r2SCAN+rVV10 run on a-HfO2 with a surface OH coverage of 6.7 per nm², trichloro(cyclopentadienyl)hafnium adsorbed on a full inhibitor layer of butanethiol (bound by BuSH + OH* → C4H9S* + H2O; 3.3 per nm²), 1.19 nm² cell (remark: one patch of a glass that a learned potential made) finished: d(Cl_ads–H_surf), shortest = 2.12 angstrom, shortest distance from the molecule's Hf to an inhibitor's S = 2.62 angstrom, precursor Hf height above the top non-hydrogen atom of the undisturbed layer = -2.0 angstrom, net Bader charge of the adsorbed molecule = -0.12 e